Simulation summary

Formula & Space group & System & Method & Result \\
\hline
Ni9SiTe2 & P-4m2 & (001) surface & DFT (r2SCAN) & meta-GGA (r2SCAN) adsorption energy for *H -0.17 eV; DFT-r2SCAN CO adsorption energy -0.02 eV; E_ads(H) − E_ads(CO) (r²SCAN) -0.15 eV \\
RbYHf2O6 & P21/m & - & r²SCAN+rVV10 & mass density 7.86 g/cm3; ΔE vs. competing phases -2 meV atom⁻¹; cohesive energy per atom 7.14 eV/atom \\
SrBaSiO4 & P2_12_12_1 & - & DFT (PBEsol) & computed E_gap 4.98 eV \\
ZnPt2Ti & P4/mmm & (111) surface & DFT (r2SCAN) & vacuum work function 4.44 eV \\